amorphous InGaZnO4, Zn atom (bonded to 4 O; 3.51 Å from the defect) at an O vacancy (charge +2; the missing O was bonded to 1 Ga and 2 Zn; nearest metals Zn at 2.2 Å, Ga at 2.5 Å, Zn at 2.8 Å, Ga at 3.1 Å and Ga at 3.5 Å) by DFT (r2SCAN) (remark: such values missed their lab check; a learned potential made the glass) -> ⁶⁷Zn quadrupole coupling constant (C_Q) 22.5 MHz, quadrupole asymmetry parameter η 0.59